DFT results

r²SCAN+rVV10 gives Sn₃Se₂Br₂ in R3̄m, no. 166 an average volume per atom of 29.7 A^3/atom.